Si_In-substituted γ-InSe (R3m) at an Si fraction of 6.25% on the In site, 1.1×10²¹ cm⁻³, bulk layered host, neutral dopants in periodic supercell geometry at the site neighboring 3 Se and 1 In (top half of the layer in z), lattice held at undoped r2SCAN+rVV10 values, site sym. 3m, w/o SOC by r2SCAN on r2SCAN+rVV10 geometries (remark: the same calculation in HSE06 missed its lab check; another form is close in energy, and other methods may prefer it) → optical effective mass along c (undoped host with as many electrons in rigid bands) 0.401 m_e, optical effective mass perpendicular to c (undoped host with as many electrons in rigid bands) 0.405 m_e
hydrogen-doped anatase TiO2 (I41/amd), 0.781% O-site substitution, 4.6×10²⁰ cm⁻³, regularly spaced neutral dopants, constrained to the pristine r2SCAN cell, no SO coupling by TASK on r2SCAN geometries (remark: the same calculation in HSE06 missed its lab check) → optical effective mass along c (undoped host with as many electrons in rigid bands) 5.26 m_e, optical effective mass perpendicular to c (undoped host with as many electrons in rigid bands) 0.570 m_e
Zn2SnO4 (P4122) doped with 3.1×10^21 cm^-3 Al on Zn sites (12.5% substitution), uncharged dopants in a regular array, each next to 6 oxygen atoms, r2SCAN lattice as before doping, SOC ignored by LAK on r2SCAN geometries (remark: the same calculation in HSE06 missed its lab check) → optical effective mass along c (undoped host with as many electrons in rigid bands) 0.566 m_e, optical effective mass perpendicular to c (undoped host with as many electrons in rigid bands) 0.579 m_e
InAlP2 (P-4m2) with Zn on 3.12% of the Al sites (3.4×10²⁰ cm⁻³), ordered alloy, periodic array of neutral dopants, at the undoped r2SCAN lattice, no spin-orbit coupling by DFT (r2SCAN) (remark: the same calculation in HSE06 missed its lab check) → optical effective mass along c (undoped host with as many holes in rigid bands) 0.715 m_e, optical effective mass perpendicular to c (undoped host with as many holes in rigid bands) 0.541 m_e